Crystal; System; Theory; Remark; Result
a 5-atom Mn cluster on bare cubic TaN(100), distorted; lowest form found, unreacted with the surface; RPBE; "the same calculation in r2SCAN+rVV10 missed its lab check; a soft, vacancy-free slab, unlike the real crystal"; average energy per atom needed to remove all atoms of the cluster from the surface to vacuum as free atoms 2.32 eV
HCl-treated amorphous Al2O3 (bare before treatment, 2.7 HCl/nm² adsorbed); removal of one surface atom as H2O(g), 1.11 nm^2 surface supercell; HSE06//r2SCAN+rVV10; "not checked against measurements; a rebuilt layer, which a real surface needn't reach; an upper bound; one patch of a glass that a learned potential made"; minimum removal energy over the sites sampled, any ligands coming from the surface 2.22 eV
vacuum-separated ZrO2 (-101) slab containing 8 cation layers and constructed from the monoclinic structure (space group P21/c); each surface carrying 3 added HCl per 35 Å²; r2SCAN+rVV10; "not checked against measurements; sensitive to the arrangement of H; the k-mesh can miss a band edge"; "VBM depth below the mean vacuum level of the two faces 7.94 eV; depth of the conduction band minimum below the vacuum level, averaged over both faces 4.30 eV; calculated band-gap energy (counting any surface states) 3.63 eV"
(100) surface of β-ZrF4; reaction Zr* + 4 F* + Al(CH3)3(g) → Zr vacancy + ZrF3(CH3)(g) + AlF(CH3)2(g) at a top Zr atom (originally bonded to 6 F), 1.54 nm^2 surface supercell; ωB97M-V//r2SCAN+rVV10; r2SCAN+rVV10 missed its lab check on which materials etch; overall ΔE per removed atom 3.71 eV